Computed values

Task: estimate the r2SCAN+rVV10 result for the (001) face of F3OSb in P-1 (F termination above F and SbF).
Answer: perpendicular relaxation of the outermost fluorine atoms away from the slab's central plane 0.07 Å

Task: estimate the DFT-r2SCAN result for the (100) face of B2C2Sc in Pbam (C termination above C, ScB and B).
Answer: perpendicular relaxation of the outermost carbon atoms away from the slab's central plane -1.25 Å

Task: estimate the DFT-r2SCAN result for the (010) face of Zr4CuSi4 (zirconium copper silicide) in C2/m (Zr4CuSi4 termination above Zr4CuSi4).
Answer: perpendicular relaxation of the outermost zirconium atoms away from the slab's central plane -0.11 Å, perpendicular relaxation of the outermost copper atoms away from the slab's central plane -0.07 Å and perpendicular relaxation of the outermost silicon atoms away from the slab's central plane 0.03 Å

Q: What does DFT-r2SCAN give for the (100) face of B2 PtTi (a half-occupied layer of Pt termination above Ti)?
A: The perpendicular relaxation of the outermost platinum atoms away from the slab's central plane is -0.15 Å.